compound; symmetry; case; theory; result
YCuSeS; #156; -; DFT (r2SCAN); formation energy per atom -1.52 eV atom⁻¹
CsMnCl3; #166; T/K = 300; r2SCAN+U+rVV10; "frequency at which the normalised accumulated lattice thermal conductivity for 100 nm crystallites reaches 50% 36 cm⁻¹; frequency at which the normalised accumulated lattice thermal conductivity for 100 nm crystallites reaches 90% 164 cm⁻¹"
TiGe2O6; #15; T/K = 300; DFT (r2SCAN); "size of cubic forces relative to harmonic forces in per cent for classical thermal motion 14; 100 × τ_4ph⁻¹/τ_total⁻¹ for heat-carrying modes 29; percentage of lattice thermal conductivity from wave-like tunnelling 13"
Ni2VO3(PO4); #8; T/K = 600; r2SCAN+U; "phonon frequency below which 50% of the heat is carried 75 cm⁻¹; phonon frequency below which 90% of the heat is carried 281 cm⁻¹"